Computed values

Compound & Space group & System & Theory & Remark & Defect formation energy [eV] \\
\hline
BaHfAs2 & P63/mmc & neutral Hf vacancy, 32-atom cell, from the pure elements & BEEF-vdW & doubtful: it includes the strain energy of another functional's geometry & 4.95 \\
Nb2MoRu & Fm-3m, cubic & neutral interstitial N, 32-atom supercell, elemental reference states & DFT-LDA & doubtful: it includes the strain energy of another functional's geometry & -1.18 \\
MgZn3S2Se2 & P3m1 & neutral Se-on-S antisite (site 2 of 4), 64-atom cell, from the pure elements & r2SCAN+D3(BJ)-ATM & - & 0.33 \\
Ti2CrCN2 & I4mm, tetragonal & neutral N vacancy (next to 1 Cr and 5 Ti), 30-atom supercell, elemental reference states & r2SCAN+rVV10 & not the ground state; doubtful: it includes the strain energy of another functional's geometry & 3.07 \\